Computed values

| Crystal | Symmetry | System | Method | Remark | ΔE_sub [eV] |
|---|---|---|---|---|---|
| InAl2P3 | R3 | Pb substituting for Al (site 1 of 2), 1 in 16 | SevenNet-0 (machine-learned potential) | - | 2.24 |
| monoclinic Ga3Al2N4P | Cm | mercury-for-aluminum substitution (site 1 of 2), 1 in every 6 substituted | r2SCAN | doubtful | 5.01 |
| tetragonal MgTaN2 | I41/amd | oxygen-for-nitrogen substitution, 1 in every 16 substituted | HSE06 | - | -2.20 |
| rhombohedral Y3Pd2 | R-3 | scandium-for-yttrium substitution (10-fold site), 1 in every 18 substituted | r2SCAN | - | 0.06 |
| chalcopyrite zinc silicon arsenide | - | manganese-for-zinc substitution, 1 in every 10 substituted | HSE06 | - | 0.08 |
| Cu3N | Pm-3m | Na substituting for Cu, 1 in 24 | r2SCAN+D3(BJ) | - | -0.28 |
| monoclinic Cs2PdSeTe | Cm | bismuth-for-tellurium substitution, 1 in every 7 substituted | r2SCAN+D3(BJ) | doubtful: it includes the strain energy of another functional's geometry | 1.69 |
| tetragonal Mg4CuGa | I422 | indium-for-magnesium substitution, 1 in every 16 substituted | SevenNet-l3i5 (machine-learned potential) | - | -0.02 |
| monoclinic Zr5P2Se4 | C2/m | hafnium-for-zirconium substitution (site 1 of 3), 1 in every 15 substituted | r2SCAN+SOC | doubtful: it includes the strain energy of another functional's geometry | 0.60 |
| tetragonal TiAl2 | I41/amd | palladium-for-titanium substitution, 1 in every 8 substituted | PBEsol | - | 0.09 |
| Mg2LaPd2 | I4/mmm | Sc substituting for La, 1 in 5 | PBEsol | - | 0.88 |
| rhombohedral LaZnSbS | R-3m | hafnium-for-lanthanum substitution, 1 in every 8 substituted | optPBE-vdW | - | 2.59 |
| trigonal SnGeSi4 | P3m1 | indium-for-germanium substitution (next to 1 Ge and 3 Si), 1 in every 6 substituted | r2SCAN | - | 0.44 |
| stannite Cu2ZnGeTe4 | - | mercury-for-copper substitution, 1 in every 8 substituted | MS1 | doubtful: it includes the strain energy of another functional's geometry | 0.32 |
| hexagonal CaFe6Ge6 | P6/mmm | ruthenium-for-iron substitution, 1 in every 18 substituted | PBEsol | doubtful | -0.04 |
| cubic Ti2CoCu | Fm-3m | cadmium-for-copper substitution, 1 in every 8 substituted | PET-OMat-S (machine-learned potential) | - | 1.14 |